Simulation summary

Q: What does HSE06 give for CuCdHgAs₂O₈ (space group P1, triclinic)?
A: The computed band gap is 2.87 eV.